r²SCAN gives the Σ5 (210)[001] symmetric tilt grain boundary in CsCl-type NiAl (0 K tensile test normal to the GB at fixed cross section, bicrystal model with 88 sites, 5.7 Å smallest width and 14 Å GB spacing, plane waves up to 450 eV, elongation relative to the clean bicrystal, tension positive) (remark: not fully relaxed) a normal stress σ at a strain of 13.5% of 12.6 GPa, a normal stress σ at a strain of 15% of 12.7 GPa, a normal stress σ at a strain of 18% of 12.8 GPa and a normal stress σ at a strain of 21% of 10.4 GPa.